Simulation summary

## one H2O molecule on free-standing monolayer 1H-MoS2 with a hole of one ring (three Mo and three S columns), chemisorbed
r2SCAN+rVV10 results
remark: one such state, which may not be the lowest
d(COM–sheet mid-plane): 0.74 Å
COM-to-defect-center distance projected onto the sheet plane: 1.65 Å
angle between the line from the molecule's O to the mean of its H and the normal that points away from the sheet: 35 degrees
q_Bader(molecule): 0.02 e
d_min(O_mol–Mo_sheet): 2.11 Å
longest O–H bond in the molecule: 0.992 Å